Simulation summary

ZnAl5 (P4/mmm) by DFT-r2SCAN → field gradient Vzz (Zn) -1.09 ×10²¹ V/m², field gradient's asymmetry (Zn) 0.00, quadrupole coupling size (Zn) 3.21 MHz, highest NQR line (Zn) 0.962 MHz
CuMgCl3 (P21/m) by DFT-HSE06 → computed least direct gap 3.81 eV, computed band gap with spin-orbit coupling 3.79 eV
MgVC2O6 (R-3) by DFT-HSE06 → computed least direct gap 4.06 eV
NpLa3Tl3S8 (R-3m) by r2SCAN+rVV10 → hole mass (in the ab plane) 1.1 m_e, hole mass (along c) 0.59 m_e